DFT results

Calculations on an M-phase (P21/c) Hf₀.₅Zr₀.₅O₂ (011) film with 8 layers of metal ions and vacuum on both sides (3 HCl adsorbed on each side of the slab per 38 Å² cell, alternating Hf and Zr cation planes) with r2SCAN+rVV10 (remark: not checked against measurements; some molecules are loosely bound and turn easily; sensitive to the arrangement of H) yield a mean d(cation–OH) for OH bonded to 3 cations on the face with lower E_vac of 2.24 angstrom, a mean q_Bader of OH bound to 3 cations (face with lower E_vac) of -0.70 e, an average bond length d of H₂O with 1 cation neighbor on the lower-vacuum-level side of 2.27 angstrom and a mean q_Bader of H₂O bound to 1 cation (face with lower E_vac) of 0.03 e.